Crystal, System, Functional, Remark, Activation energy (E_a) relative to the adsorbed reactant state [eV], Apparent activation energy relative to the gas-phase reactant [eV]
elementary step SiH₃N(C(CH₃)(NCH₃))(CH₃)* → SiH₃* + Me-amd* on CsCl-structured RuSi(110) with mixed Ru/Si termination, "Me-amd: N,N'-dimethylacetamidinate", rev-vdW-DF2, this method missed its lab check; it probably has a faster way to split, 0.68, -1.61